Computed values

According to r2SCAN, ordered CuIn0.5Ga0.5Te2 in I-42m, tetragonal has a unit-cell edge length a of 6.144 angstrom and a unit cell dimension c of 12.20 angstrom. At the PBEsol level, a (11-20) film of La2NiCuO6 (about 11 Å thick) shows a unit-cell edge length a of 5.351 angstrom, a b-axis lattice constant of 7.632 angstrom, a mean nearest-neighbour distance of 1.971 angstrom and a geometric thickness (center to center of the outermost atoms) of 10.13 angstrom. According to rVV10, I1 O1 Pr1 in Cmme, orthorhombic has a unit-cell edge length a of 5.836 angstrom, a b-axis lattice constant of 5.838 angstrom and a unit cell dimension c of 9.087 angstrom. At the r2SCAN level, WGeSi in P4mm shows a unit-cell edge length a of 3.268 angstrom and a unit cell dimension c of 16.00 angstrom.